Computed values

Q: What does DD-RSH-CAM give for a substitutional F impurity at the Te site in zinc-blende cadmium(II) telluride?
A: The minimum F–Cd interatomic distance in charge state +1 is 2.20 Å, the off-center displacement of F (charge state +1) is 0.87 Å, the minimum F–Cd interatomic distance in charge state -1 is 2.18 Å and the off-center displacement of F (charge state -1) is 1.24 Å.